Computed values

formula  space group  system  theory  remark  result
hydroxylated α-Al2O3(0001) surface with 15.3 bridging OH groups per nm²  -  band of the O-H stretch of hydrogen-bonded OH bonded to two Al (one mode per cell) at the reacting site after the step Ru(dmbd)(CO)3 → Ru(dmbd)(CO)2* + CO (dmbd = 2,3-dimethylbutadiene), simulation cell of 1.4 nm²  r2SCAN+rVV10  such values missed their lab check in r2SCAN+rVV10; the product may have lower forms  ν̃_harm 3668 cm-1; harmonic frequency with H replaced by D 2671 cm-1
adsorbate-free Ru(0001)  -  band of the umbrella of CH3 bonded to O (one mode per cell) at the reacting site before the step OMe* → O* + CH3* (earlier: OMe is adsorbed alone), simulation cell of 1.0 nm²  rev-vdW-DF2  such values missed their lab check in r2SCAN+rVV10  ν̃_harm 1396 cm-1
NH2/NH-terminated β-Si3N4(0001) (6.0 NH2 nm⁻², 6.0 NH nm⁻²)  -  loss peak (mostly the N-H stretch of weakly hydrogen-bonded NH bonded to two Si) in the infrared difference spectrum (after less before, reacting groups only, field normal to the surface, 20 cm-1 line width) of the step N-H* + B2H6 → N-B2H5* + H2, simulation cell of 1.5 nm²  r2SCAN+rVV10  such values missed their lab check in r2SCAN+rVV10; the product may have lower forms  ν̃_harm 3395 cm-1
GaN  -  S_{N}–V_{Ga} pair, charge -2, Cs symmetry, local vibrational mode: the 2nd highest of 4, in a phonon gap  PBEsol at r2SCAN's lattice  its lab check passed, but had no case like this  ν_harm 383 cm-1
otherwise H-covered Si(110)  -  band of the Si-H stretch of SiH bonded to three Si (2 modes per cell) at the reacting site after the step Ga(CH3)3(g) → Ga(CH3)2* + CH3* (at two bonded surface atoms (bare Si and bare Si)), 1.3 nm² cell  PBEsol  the product may have lower forms  intensity-weighted band center in the harmonic approximation 2045 cm-1
amorphous SiO2 with 4.1 OH per nm²  -  band of the torsion of OH bonded to Si (the lower in wavenumber of 2 such; one mode per cell) at the reacting site after the step O-H* + SiMe3(OEt) → O-SiMe2(OEt)* + CH4, 1.5 nm² cell  r2SCAN+rVV10  such values missed their lab check in r2SCAN+rVV10; one small patch, and a learned potential made the glass; the product may have lower forms  ν̃_harm 754 cm-1; harmonic frequency with H replaced by D 541 cm-1
adsorbate-free Mo(110)  -  band of the skeletal bend at CH bonded to two C and Ru (mixed with the bend of CH bonded to two C and Ru; skeletal bend at Ru bonded to five C and four Mo; the higher in wavenumber of 2 such; 2 modes per cell) at the reacting site after the step RuCp2 → Ru(C5H5)* + C5H5*, simulation cell of 1.1 nm²  rev-vdW-DF2  such values missed their lab check in r2SCAN+rVV10; the product may have lower forms  intensity-weighted band center in the harmonic approximation 809 cm-1
amorphous InGaZnO4 with 6.9 OH per nm²  -  band of the bend of OH bonded to two Zn (the lower in wavenumber of 2 such; 2 modes per cell) at the reacting site after the step O-MoO2Cl* + H2O → O-MoO2(OH)* + HCl (earlier: MoO2Cl2 binds at O-H and loses Cl as HCl), 1.2 nm² cell  PBEsol  such values missed their lab check in r2SCAN+rVV10; one small patch, and a learned potential made the glass; the product may have lower forms  intensity-weighted band center in the harmonic approximation 798 cm-1
adsorbate-free Rh(111)  -  band of the skeletal bend at CH bonded to two C and Ru (mixed with the skeletal bend at Ru bonded to five C and three Rh; bend of CH bonded to two C and Ru; the higher in wavenumber of 2 such; 2 modes per cell) at the reacting site after the step RuCp2 → Ru(C5H5)* + C5H5*, simulation cell of 1.0 nm²  PBEsol  such values missed their lab check in r2SCAN+rVV10; the product may have lower forms  intensity-weighted band center in the harmonic approximation 796 cm-1
Ge  -  B_{Ge}–P_{Ge} pair, at the measured lattice, charge 0, C3v symmetry, local vibrational mode: the 3rd highest of 4, 2-fold degenerate  r2SCAN  -  ν_harm 324 cm-1; harmonic vibrational frequency (64-site supercell, single k-point) 327 cm-1
h-BN  -  Be_{B}–H_{i} pair, at the measured lattice, charge 0, Cs symmetry, local vibrational mode: the only one, mainly a stretch of N-H  r2SCAN  -  ν_harm 3301 cm-1; ω_harm (defect H → D) 2409 cm-1; ν̃_harm (¹⁴N → ¹⁵N at an N 1.03 Å from the defect H) 3294 cm-1
monoclinic Ga2O3  -  N_{O}–Si_{Ga} pair, charge 0, at a 4-fold site of O and a 4-fold site of Ga, Cs symmetry, local vibrational mode: the highest of 4, shared by the defect's N and Si  PBEsol at r2SCAN's lattice  its lab check passed, but had no case like this  ν_harm 906 cm-1
HfO2  Pca2_1  Ti_{Hf}–H_{i} pair, charge -3, C1 symmetry, local vibrational mode: the highest of 3  PBEsol at r2SCAN's lattice  -  ν_harm 1511 cm-1
4H-SiC  P6_3mc  Cl_{C}–O_{i} pair, 4H polytype, charge 0, Cs symmetry, local vibrational mode: the only one found about its light atoms  RPBE at r2SCAN's lattice  -  ν_harm 1023 cm-1
monoclinic ZrO2  P2_1/c  C_{O}–Sr_{Zr} pair, charge +2, at a 3-fold site of O, C1 symmetry, local vibrational mode: the highest of 3  HSE06 at r2SCAN's lattice  its lab check passed, but had no case like this; the structure may be metastable in r2SCAN  ν_harm 1360 cm-1
AlN  -  N_{i}–N_{i} pair, charge +1, C1 symmetry, local vibrational mode: the 2nd highest of 3, shared by the defect's N and N  HSE06 at r2SCAN's lattice  -  ν_harm 1309 cm-1